Computed values

Q: What does PBEsol on rescaled r2SCAN geometries give for an extra O atom in amorphous TaC (in one cell, at the highest saddle of the easiest endless path, with nearby atoms Ta 1.89, Ta 2.03, C 2.30 Å away, without zero-point energy) (remark: not checked against measurements; the glass itself settled at a site, which makes this unsure; a most stable site has a host atom moved to another place, and a lower one may have been missed; for H in metallic glasses such barriers are mostly above the measured ones; a learned potential made the glass)?
A: The diffusion activation energy E_D is 3.75 eV.

Task: estimate the r²SCAN result for an excess nitrogen atom in a-W2N (no ZPVE, mean of per-cell values) (remark: not checked against measurements; the glass itself settled at a site, which makes this unsure; the glass itself settled at a saddle, which makes this unsure; leaves out a cell with no converged saddle; exchange with the host's own atoms wasn't searched, and may be easier; for H in metallic glasses such barriers are mostly above the measured ones; a learned potential made the glass).
Answer: diffusion activation energy E_D 2.60 eV

Task: estimate the r²SCAN result for an extra F atom in amorphous W2N (mean over cells, without zero-point energy) (remark: not checked against measurements; the glass itself settled at a site, which makes this unsure; a most stable site has a host atom moved to another place, and a lower one may have been missed; a cell of the glass isn't fully settled; leaves out a cell with no converged saddle; for H in metallic glasses such barriers are mostly above the measured ones; a learned potential made the glass).
Answer: diffusion activation energy E_D 2.91 eV

Task: estimate the r²SCAN result for an extra Cl atom in amorphous Ti42Si8N50 (in one cell, at the highest saddle of the easiest endless path, with nearby atoms Si 2.08, Ti 2.35, Ti 2.67, Ti 2.73 Å away, without zero-point energy) (remark: not checked against measurements; the glass itself settled at a site, which makes this unsure; a site's energy may be too low, if the glass itself settled; the glass itself settled at a saddle, which makes this unsure; a most stable site has a host atom moved to another place, and a lower one may have been missed; for H in metallic glasses such barriers are mostly above the measured ones; a learned potential made the glass).
Answer: diffusion activation energy E_D 3.70 eV

Q: What does RPBE on rescaled r2SCAN geometries give for an excess nitrogen atom in a-Ti42Si8N50 (in one cell, at the highest saddle of the easiest endless path, with nearby atoms N 1.39, Ti 2.02, Ti 2.02, Ti 2.13, Ti 2.17 Å away, without zero-point energy) (remark: not checked against measurements; the glass itself settled at a site, which makes this unsure; a most stable site has a host atom moved to another place, and a lower one may have been missed; exchange with the host's own atoms wasn't searched, and may be easier; for H in metallic glasses such barriers are mostly above the measured ones; a learned potential made the glass)?
A: The diffusion activation energy E_D is 3.23 eV.

Task: estimate the RPBE on rescaled r2SCAN geometries result for an extra F atom in amorphous Ti35Si22N43 (mean over cells, without zero-point energy) (remark: not checked against measurements; the glass itself settled at a site, which makes this unsure; for H in metallic glasses such barriers are mostly above the measured ones; a learned potential made the glass).
Answer: diffusion activation energy E_D 2.39 eV

Q: What does PBEsol on rescaled r2SCAN geometries give for an excess nitrogen atom in a-MoN (single cell, highest saddle point on the lowest-barrier percolation path, Mo neighbors at 1.86, 2.03 and 2.26 Å, no ZPE correction) (remark: not checked against measurements; the glass itself settled at a saddle, which makes this unsure; a most stable site has a host atom moved to another place, and a lower one may have been missed; one hop may have a higher saddle; the chain of hops may not join up in DFT; exchange with the host's own atoms wasn't searched, and may be easier; for H in metallic glasses such barriers are mostly above the measured ones; a learned potential made the glass)?
A: The diffusion activation energy E_D is 2.64 eV.

Q: What does r²SCAN give for an extra C atom in amorphous Ta36Si14N50 (in one cell, at the highest saddle of the easiest endless path, with nearby atoms N 1.42, Si 1.83, Ta 2.10, Ta 2.11, Ta 2.26 Å away, without zero-point energy) (remark: not checked against measurements; the glass itself settled at a site, which makes this unsure; for H in metallic glasses such barriers are mostly above the measured ones; a learned potential made the glass)?
A: The diffusion activation energy E_D is 2.69 eV.